{"compound": "bare Rh(111)", "system": "band of the bend of CH bonded to two C and Rh (mixed with the C-C stretch of CH bonded to two C and Rh; the 4th highest in wavenumber of 6 such; one mode per cell) at the reacting site after the step RuCp2 → Ru(C5H5)* + C5H5*, 1.0 nm² cell", "method": "rev-vdW-DF2", "remark": "not checked against measurements; the product may have lower forms", "out-of-plane IR intensity per cell [km/mol]": 0.0}
{"compound": "hydroxylated α-cristobalite SiO2(101) (single silanols, 4.9 OH/nm²)", "system": "band of the antisymmetric Ru-C stretch of CH bonded to two C and Ru (mixed with the skeletal bend at CH bonded to two C and Ru; one mode per cell) at the reacting site before the step O-Ru(C5H5)* + HCOOH → O-Ru(O2CH)* + CpH (earlier: RuCp2 binds at O-H and loses Cp as CpH), cell covering 1.6 square nanometres", "method": "r2SCAN+rVV10", "remark": "not checked against measurements", "out-of-plane IR intensity per cell [km/mol]": 1.1}
{"compound": "OH-terminated amorphous HfO2 (6.7 OH nm⁻²)", "system": "band of the Mo-O stretch of O bonded to Mo (one mode per cell) at the reacting site after the step O-H* + MoO2Cl2 → O-MoO2Cl* + HCl, cell covering 1.2 square nanometres", "method": "rev-vdW-DF2", "remark": "not checked against measurements; one small patch, and a learned potential made the glass; the product may have lower forms", "out-of-plane IR intensity per cell [km/mol]": 86}
{"compound": "H–Si(100)(2×1) with one Si–H bond per dimer atom", "system": "band of the rock of CH3 bonded to C (mixed with the rock of CH2 bonded to two C; rock of CH2 bonded to C and Si; one mode per cell) at the reacting site after the step Si-H* + Si(nPr)(OMe)3 → Si-Si(nPr)(OMe)2* + MeOH, cell covering 1.2 square nanometres", "method": "r2SCAN+rVV10", "remark": "not checked against measurements; the product may have lower forms", "out-of-plane IR intensity per cell [km/mol]": 12}
{"compound": "Ru(0001) with no preadsorbed species", "system": "band of the antisymmetric deformation of CH3 bonded to Ga (4 modes per cell) at the reacting site after the step GaMe3 → GaMe2* + Me*, cell covering 1.0 square nanometres", "method": "rev-vdW-DF2", "remark": "not checked against measurements; the product may have lower forms", "out-of-plane IR intensity per cell [km/mol]": 0.2}
{"compound": "β-Si3N4(0001) with 6.0 NH2 and 6.0 NH per nm²", "system": "band of the bend of NH bonded to two Si (mixed with the antisymmetric Si-N stretch of NH bonded to two Si; the higher in wavenumber of 2 such; 2 modes per cell) at the reacting site after the step Mo(CO)6 → Mo(CO)5* + CO, 1.5 nm² cell", "method": "r2SCAN+rVV10", "remark": "not checked against measurements; the product may have lower forms", "out-of-plane IR intensity per cell [km/mol]": 28}
{"compound": "OH-terminated α-Al2O3(0001) with 15.3 bridging OH nm⁻²", "system": "band of the Al-O stretch of OH bonded to two Al (mixed with the bend of OH bonded to two Al; one mode per cell) at the reacting site after the step O-H* + (O)2HfCl2* → (O)3HfCl* + HCl (earlier: HfCl4 binds at O-H and loses Cl as HCl, then the grafted group loses Cl as HCl to another O-H), cell covering 1.4 square nanometres", "method": "DFT (PBEsol)", "remark": "not checked against measurements; the product may have lower forms; less sure, as it couples to atoms that were held", "out-of-plane IR intensity per cell [km/mol]": 11}
{"compound": "amorphous InGaZnO4 with 6.9 OH per nm²", "system": "band of the bend of OH bonded to Ga and Mo (mixed with the Mo-Cl stretch of Cl bonded to Mo; the lower in wavenumber of 2 such; one mode per cell) at the reacting site after the step O-H* + MoO2Cl2 → O-MoO2Cl* + HCl, 1.2 nm² cell", "method": "DFT (PBEsol)", "remark": "not checked against measurements; one small patch, and a learned potential made the glass; the product may have lower forms; less sure, as it couples to atoms that were held", "out-of-plane IR intensity per cell [km/mol]": 2.9}
{"compound": "H/Ge(111) at 1 ML coverage (one H atop each surface Ge)", "system": "band of the symmetric C-H stretch of CH3 bonded to N (6 modes per cell) at the reacting site after the step Ge-H* + Hf(NMe2)4 → Ge-Hf(NMe2)3* + HNMe2, cell covering 1.2 square nanometres", "method": "rev-vdW-DF2", "remark": "not checked against measurements; the product may have lower forms", "out-of-plane IR intensity per cell [km/mol]": 73}
{"compound": "ZnS(110) (B3 structure) with a partially dissociated H2S layer (1:1 with surface Zn, one-third present as SH + H)", "system": "band of the S-H stretch of weakly hydrogen-bonded SH2 bonded to Zn (the lower in wavenumber of 2 such; one mode per cell) at the reacting site before the step S-H* + MoO2Cl2 → S-MoO2Cl* + HCl, cell covering 1.2 square nanometres", "method": "DFT (PBEsol)", "remark": "not checked against measurements", "out-of-plane IR intensity per cell [km/mol]": 9.9}